{"compound": "MnBSbO", "space_group": "Pmc21", "system": "in the unit cell of MnBAsO", "method": "PBEsol", "⟨d_NN⟩ [Å]": 1.879, "⟨d⟩ from the Sb site to its 5 NNs [Å]": 2.421}
{"compound": "MAX-phase GaTi2C", "system": "uniaxially strained by +2.4% along [0001], zero transverse strain", "method": "r2SCAN", "⟨d_NN⟩ [Å]": 2.306, "min. Ga–1NN distance [Å]": 2.877, "d_max from Ga to its first coordination shell [Å]": 3.071}
{"compound": "Ca3Cd", "space_group": "Cmcm", "system": "on the lattice of Ca3Zn", "method": "r2SCAN", "⟨d_NN⟩ [Å]": 3.212, "⟨d⟩ from the Cd site to its 8 NNs [Å]": 3.261}
{"compound": "Cd2Pb4Se3S3", "space_group": "P1", "system": "on the lattice of Cd2Hg4Se3S3", "method": "r2SCAN", "⟨d_NN⟩ [Å]": 2.744, "⟨d⟩ from the Pb site to its 4 NNs [Å]": 2.980}
{"compound": "In5AuAlN7", "space_group": "R3m", "system": "on the lattice of In5GaAlN7", "method": "r2SCAN", "⟨d_NN⟩ [Å]": 2.244, "⟨d⟩ from the Au site to its 6 NNs [Å]": 2.296}
{"compound": "SrWO4 (strontium tungstate)", "space_group": "P2/c", "system": "uniaxially strained by +3% along [001], zero transverse strain", "method": "PBEsol", "⟨d_NN⟩ [Å]": 1.953, "min. O–1NN distance [Å]": 1.790, "d_max from O to its first coordination shell [Å]": 1.935}
{"compound": "SnLa", "space_group": "Cmcm", "system": "+4.5% [100]/[010] shear strain", "method": "r2SCAN", "⟨d_NN⟩ [Å]": 3.186, "min. La–1NN distance [Å]": 3.328, "d_max from La to its first coordination shell [Å]": 3.660}
{"compound": "Pd4InGa5", "space_group": "Cm", "system": "+6.75% shear strain between [010] and [100]", "method": "r2SCAN", "⟨d_NN⟩ [Å]": 2.563, "min. Ga–1NN distance [Å]": 2.522, "d_max from Ga to its first coordination shell [Å]": 3.172}
{"compound": "Na2Ta2Se3S", "space_group": "P3m1", "system": "+2% biaxial strain in the (0001) plane, other dimensions held", "method": "HSE06", "⟨d_NN⟩ [Å]": 2.667, "min. Se–1NN distance [Å]": 2.616, "d_max from Se to its first coordination shell [Å]": 2.966}
{"compound": "NiRu2Ti", "space_group": "P4/mmm", "system": "in the unit cell of WRu2Ni", "method": "r2SCAN", "⟨d_NN⟩ [Å]": 2.643, "⟨d⟩ from the Ti site to its 12 NNs [Å]": 2.664}
{"compound": "AlCoRuTa", "space_group": "Pmmm", "system": "in the unit cell of TaRuCoCu", "method": "PBEsol", "⟨d_NN⟩ [Å]": 2.601, "⟨d⟩ from the Al site to its 12 NNs [Å]": 2.638}
{"compound": "OsRuRh8", "space_group": "P2/m", "system": "-3% biaxial strain in the (100) plane, other dimensions held", "method": "r2SCAN", "⟨d_NN⟩ [Å]": 2.601, "min. Os–1NN distance [Å]": 2.601, "d_max from Os to its first coordination shell [Å]": 2.664}
{"compound": "Mn7MgS4Se4", "space_group": "P3m1", "system": "in the unit cell of MgZn7S4Se4", "method": "r2SCAN", "⟨d_NN⟩ [Å]": 2.387, "⟨d⟩ from the Mn site to its 4 NNs [Å]": 2.415}
{"compound": "Sn3Pb3STe5", "space_group": "Cm", "system": "-2.4% biaxial strain in the (001) plane, other dimensions held", "method": "HSE06", "⟨d_NN⟩ [Å]": 2.999, "min. Sn–1NN distance [Å]": 2.942, "d_max from Sn to its first coordination shell [Å]": 3.456}
{"compound": "Al4CO4 (aluminum tetraoxycarbide)", "space_group": "Cmc21", "system": "uniaxially strained by +1.5% along [001], zero transverse strain", "method": "r2SCAN", "⟨d_NN⟩ [Å]": 1.805, "min. C–1NN distance [Å]": 1.908, "d_max from C to its first coordination shell [Å]": 1.964}
{"compound": "ZnSb2SeSCl2", "space_group": "Cm", "system": "in the unit cell of HgSb2SeSCl2", "method": "PBEsol", "⟨d_NN⟩ [Å]": 2.601, "⟨d⟩ from the Zn site to its 12 NNs [Å]": 3.441}
{"compound": "Nb2ZrCaO8", "space_group": "I-4m2", "system": "+1.5% [110]/[001] shear strain", "method": "HSE06", "⟨d_NN⟩ [Å]": 1.897, "min. Zr–1NN distance [Å]": 2.162, "d_max from Zr to its first coordination shell [Å]": 2.404}
{"compound": "Ru4Pt5Rh", "space_group": "P4/mmm", "system": "in the unit cell of RhPt5Cu4", "method": "r2SCAN", "⟨d_NN⟩ [Å]": 2.651, "⟨d⟩ from the Ru site to its 12 NNs [Å]": 2.684}
{"compound": "Ta2P3", "space_group": "C2/m", "system": "on the lattice of W2P3", "method": "r2SCAN", "⟨d_NN⟩ [Å]": 2.392, "⟨d⟩ from the Ta site to its 6 NNs [Å]": 2.481}
{"compound": "ScRhGa", "space_group": "Pnma", "system": "on the lattice of ScRhSi", "method": "r2SCAN", "⟨d_NN⟩ [Å]": 2.549, "⟨d⟩ from the Ga site to its 4 NNs [Å]": 2.451}
{"compound": "Sn2BiGaSe2S3", "space_group": "Cm", "system": "on the lattice of Sn2BiSbSe2S3", "method": "PBEsol", "⟨d_NN⟩ [Å]": 2.501, "⟨d⟩ from the Ga site to its 6 NNs [Å]": 2.735}
{"compound": "Cu3AsSe4", "space_group": "P-43m", "system": "-3% uniaxial strain along [001], other dimensions held", "method": "r2SCAN", "⟨d_NN⟩ [Å]": 2.370, "min. As–1NN distance [Å]": 2.459, "d_max from As to its first coordination shell [Å]": 2.459}
{"compound": "In2Ta2C", "space_group": "R-3m", "system": "in the unit cell of Zr2In2C", "method": "r2SCAN", "⟨d_NN⟩ [Å]": 2.571, "⟨d⟩ from the Ta site to its 3 NNs [Å]": 2.247}
{"compound": "Ag3AsS4 (silver thioarsenate)", "space_group": "Pmn21", "system": "+6.75% [100]/[010] shear strain", "method": "HSE06", "⟨d_NN⟩ [Å]": 2.319, "min. As–1NN distance [Å]": 2.174, "d_max from As to its first coordination shell [Å]": 2.193}
{"compound": "Pd4CaO8", "space_group": "R-3m", "system": "in the unit cell of CaNi4O8", "method": "r2SCAN", "⟨d_NN⟩ [Å]": 2.030, "⟨d⟩ from the Pd site to its 6 NNs [Å]": 2.018}
{"compound": "V2CSb", "space_group": "P63/mmc", "system": "in the unit cell of Ti2CSb", "method": "r2SCAN", "⟨d_NN⟩ [Å]": 2.316, "⟨d⟩ from the V site to its 3 NNs [Å]": 2.083}
{"compound": "Cd2BeSeTe2", "space_group": "Imm2", "system": "in the unit cell of BeZn2SeTe2", "method": "HSE06", "⟨d_NN⟩ [Å]": 2.377, "⟨d⟩ from the Cd site to its 4 NNs [Å]": 2.661}
{"compound": "Y12AlSn3", "space_group": "P4/mmm", "system": "+2.25% shear strain between [110] and [001]", "method": "r2SCAN", "⟨d_NN⟩ [Å]": 3.374, "min. Y–1NN distance [Å]": 3.348, "d_max from Y to its first coordination shell [Å]": 3.459}
{"compound": "Ti5Cu4Al", "space_group": "P4/mmm", "system": "on the lattice of Ti5Ru4Al", "method": "r2SCAN", "⟨d_NN⟩ [Å]": 2.658, "⟨d⟩ from the Cu site to its 8 NNs [Å]": 2.647}
{"compound": "Sn2Ru3Nb2", "space_group": "R3m", "system": "+2.25% [1-100]/[11-20] shear strain", "method": "HSE06", "⟨d_NN⟩ [Å]": 2.645, "min. Nb–1NN distance [Å]": 2.632, "d_max from Nb to its first coordination shell [Å]": 3.086}
{"compound": "Al3Cu3Ir2", "space_group": "P3m1", "system": "(0001) in-plane biaxial strain of +1.5%, no out-of-plane cell relaxation", "method": "r2SCAN", "⟨d_NN⟩ [Å]": 2.482, "min. Ir–1NN distance [Å]": 2.440, "d_max from Ir to its first coordination shell [Å]": 2.785}
{"compound": "Al3CuIr3", "space_group": "R3m", "system": "in the unit cell of Ni3CuAl3", "method": "r2SCAN", "⟨d_NN⟩ [Å]": 2.482, "⟨d⟩ from the Ir site to its 12 NNs [Å]": 2.641}